Simulation summary

Compound & Symmetry & Functional & Calculated bandgap [eV] & experiment \\
\hline
zincblende gallium monoarsenide & - & hybrid DFT (HSE06) & 1.45 & band gap = 1.43 eV (bulk) \\
monoclinic Zn4Be6Ge3Si7N20 & Pm & hybrid DFT (HSE06) & 4.70 & - \\
LiCu2Cd2In3Se8 & Pmm2 & DD-r2SCANH with spin-orbit coupling & 1.08 & - \\
monoclinic Cs3Nb9Sb7 & C2/m & r2SCAN+rVV10 & 0.00 & - \\
rhombohedral Pb14GdAgS16 & R-3m & hybrid DFT (HSE06) & 0.85 & - \\
orthorhombic Sc4Sb3Te & Cmmm & r2SCAN+rVV10 & 0.00 & - \\
monoclinic Ag2BeSiSeS3 & Pc & r2SCAN+rVV10 & 2.52 & - \\
orthorhombic Rb2ThO3 & Immm & r2SCAN+rVV10 & 3.18 & - \\
Zr6Nb2O17 & C2 & DFT (r2SCAN) & 3.38 & - \\
cubic IrCu & Fd-3m & DFT (r2SCAN) & 0.00 & - \\
tetragonal Cd4SeS3 & I4/mmm & hybrid DFT (HSE06) & 0.84 & - \\
Ca2Cd2P2Se & R-3m & DD-RSH-CAM with spin-orbit coupling & 2.23 & - \\
orthorhombic CsB2C4N & Amm2 & r2SCAN+rVV10 & 0.00 & - \\
orthorhombic Cm3TaO7 & Ama2 & hybrid DFT (HSE06) & 4.43 & - \\
monoclinic BaSr3Mg8N8 & P2/m & hybrid DFT (HSE06) & 2.63 & - \\
BaSb3 & C2/m & r2SCAN+rVV10 & 0.00 & - \\
In2Se3 & P-3m1 & hybrid DFT (HSE06) & 0.61 & In2Se3 (phase not stated): band gap = 1.36 eV \\
rhombohedral Mo2Au2CO2 & R-3m & DFT (r2SCAN) & 0.00 & - \\
tetragonal Ba5Sc2Sn2O11F2 & I4/mmm & hybrid DFT (HSE06) & 3.32 & - \\
orthorhombic LiGaAl2O2N2 & Pmc21 & hybrid DFT (HSE06) & 4.86 & - \\
triclinic In17PaMo2TcO36 & P1 & hybrid DFT (HSE06) & 2.11 & - \\
orthorhombic SrSiP2 & P212121 & r2SCANh & 2.43 & - \\
orthorhombic KBeB3O6 & C2221 & DFT (r2SCAN) & 5.75 & - \\
trigonal InGaSeS2 & P-3m1 & hybrid DFT (HSE06) & 1.93 & - \\
tetragonal TlMg3In5Te12 & I-4 & r2SCAN+rVV10 & 0.96 & - \\
NaInAl2Se4 & I422 & r2SCAN+rVV10 & 1.95 & - \\
cubic actinium phosphide (AcP) & Fm-3m & r2SCAN+rVV10 & 0.33 & - \\
tetragonal Mg2CdP2 & I-42d & DFT (r2SCAN) & 1.73 & - \\
tetragonal Sr3Ca(O2)4 & P4/mmm & DFT (r2SCAN) & 3.48 & - \\
hexagonal lithium borocarbide (LiBC) & P63/mmc & DD-RSH-CAM & 1.64 & - \\
monoclinic LaTaOF6 & P21 & hybrid DFT (HSE06) & 6.73 & - \\
orthorhombic Cs2Sr3Ti4O11F2 & Fmm2 & hybrid DFT (HSE06) & 2.57 & - \\